We ran r2SCAN+rVV10 on Ag(111) on BaO(110) (rock salt structure) and found that its separation between the metal and substrate slabs is 2.76 Å.